DFT results

r2SCAN+rVV10 predicts that the (001) surface of PdNi2Sn4 (space group C2/m) (5.1 Å film) has a work function φ of 4.48 eV.

WC predicts that La2Ru3Co (space group R-3m) has a density of states within about 0.4 eV of the Fermi energy of 1.353 states/eV per atom, a spin polarization near the Fermi level of -24.79 % and a highest spin moment of any atom of 0.862 Bohr magnetons.

DFT (PBEsol) gives a thin (100)-oriented layer of Nb3Ti7 (thickness t ≈ 13 Å (ordered-cell indices), Ta substitution at the outermost Ti sites) a density of states within about 0.2 eV of the Fermi energy of 1.683 states/eV per atom.

DFT-LDA predicts that a neutral missing In atom (site 2 of 3) in ordered Sc0.2In0.6Ga0.2N (space group R3m, no. 160) (periodic cell with 30 atoms) has a M_tot per cell of 3 Bohr magnetons and a highest spin moment of any atom of 0.693 Bohr magnetons.